crystal  space group  system  functional  remark  energy of formation [eV]
Al2Ti4CN  P-3m1  V(Ti)^0 center (next to 3 N), 32-atom cell, from the pure elements  DFT (PBE)  -  3.47
Ga2InN3  P3m1  V(N)^0 center (site 2 of 6), 36-atom cell, from the pure elements  PET-OMat-S (machine-learned potential)  -  2.71
ordered Cd0.5Zn0.5Te  P3m1  V(Zn)^0 center, 36-atom cell, from the pure elements  DFT-LDA  -  2.07
ordered YTa0.5Nb0.5O4  P2  V(Y)^0 center (site 1 of 2), 24-atom cell, from the pure elements  PET-OMat-S (machine-learned potential)  -  14.19
B1 RbI  -  Cu(i)^0 center, 32-atom cell, I-rich  PBE+D3(BJ)  doubtful: it includes the strain energy of another functional's geometry  3.31
NbVO4  P21  v(Nb)^0 center, 36-atom cell, from the pure elements  r2SCAN meta-GGA  doubtful: it includes the strain energy of another functional's geometry  5.57
Cd6Se5Te  R3  Se(Cd)^0 center (site 3 of 4), 24-atom cell, from the pure elements  r2SCAN meta-GGA  doubtful: it includes the strain energy of another functional's geometry  3.21
nevskite (BiSe)  -  Bi(Se)^0 center (site 3 of 3), 36-atom cell, Bi-rich  DFT-LDA  doubtful: it includes the strain energy of another functional's geometry  0.14
fluorite-type CoSi2  Fm-3m  Si(i)^0 center, 24-atom cell, Co-rich  DFT (PBEsol)  doubtful: it includes the strain energy of another functional's geometry  2.34
SrSnS3  Pnma  neutral S vacancy (next to 2 Sn), 40-atom cell, from the pure elements  r2SCAN+D3(BJ)-ATM  doubtful: it includes the strain energy of another functional's geometry  2.08
BiSbSeTe2  -  Se(Sb)^0 center in a sheet, 20-atom cell, from the pure elements  DFT (PBEsol)  -  1.26
alpha-BeSO4  -  V(Be)^0 center, 30-atom cell, from the pure elements  DFT (PBEsol)  doubtful: it includes the strain energy of another functional's geometry  8.72
Li2TaNbO6  R3  neutral Nb-on-Li antisite (site 1 of 2), 40-atom cell, from the pure elements  DFT (PBE)  -  3.05
MgGa3  P63/mmc  neutral H interstitial, 24-atom cell, Mg-rich  BLYP  doubtful: it includes the strain energy of another functional's geometry  0.88
ZnPtLa2Ge2  P-6m2  V(La)^0 center, 24-atom cell, from the pure elements  DFT (PBEsol)  -  4.13
Si3As4  P-43m  neutral Si vacancy, 28-atom cell, Si-rich  PET-OMAD-S (machine-learned potential)  -  0.93
K3TaO8  I-42m  neutral K vacancy (4-fold site), 24-atom cell, from the pure elements  SevenNet-0 (machine-learned potential)  -  3.34
AlTaN2O  Cc  neutral O interstitial, 40-atom cell, from the pure elements  DFT (PBE)  -  -0.21
ordered Sn0.25Si0.75O2  Cmmm  V(O)^0 center (next to 1 O, 2 Si and 1 Sn), 24-atom cell, from the pure elements  DFT (PBE)  -  3.53
ordered Ga0.6Al0.4P0.8As0.2  Imm2  V(Ga)^0 center (next to 1 As and 3 P), 30-atom cell, from the pure elements  DFT (PBE)  -  4.11
alpha-GeTe  -  V(Ge)^0 center, 32-atom cell, Te-rich  SCAN  doubtful: it includes the strain energy of another functional's geometry  0.72
GaSc3C  Pm-3m  Sc(Ga)^0 center, 35-atom cell, from the pure elements  DFT-LDA  doubtful: it includes the strain energy of another functional's geometry  3.53
NbKO3  Amm2  V(O)^0 center (6-fold site), 30-atom cell, from the pure elements  SevenNet-l3i5 (machine-learned potential)  -  4.71
ordered Cd0.5Zn0.5Se  R3m  V(Se)^0 center (next to 3 Cd and 1 Zn), under +2% of biaxial strain in the (0001) plane ({111} on the underlying cubic axes), 28-atom cell, from the pure elements  PBE+D3(BJ)  -  2.19
Nb3Cl8  P-3m1  Cu(i)^0 center, 44-atom cell, Cl-rich  DFT-LDA  doubtful: it includes the strain energy of another functional's geometry  1.31
L21 InCu2La  -  V(La)^0 center, 32-atom cell, from the pure elements  r2SCAN meta-GGA  doubtful: it includes the strain energy of another functional's geometry  0.98
ZnO  -  V(O)^0 center, 36-atom cell, O-rich  DFT (PBE)  -  3.74
In6PAs5  C222  V(As)^0 center (site 3 of 3), 24-atom cell, from the pure elements  PBE+D3  doubtful: it includes the strain energy of another functional's geometry  1.77
ordered GaSe0.25S0.75  Pm  V(Ga)^0 center (site 4 of 4), 32-atom cell, from the pure elements  DFT (PBEsol)  -  2.77
GeSi3  Pm  neutral Si vacancy (site 1 of 9), 24-atom cell, Si-rich  DFT (PBEsol)  -  3.00
ordered CdS0.5Te0.5  P3m1  V(S)^0 center, under -0.75% of biaxial strain in the (0001) plane (on the ordered crystal's own axes), 36-atom cell, from the pure elements  DFT (PBEsol)  -  2.63
HfO2  Pca21  H(i)^0 center, 24-atom cell, Hf-rich  TPSS  doubtful: it includes the strain energy of another functional's geometry  3.08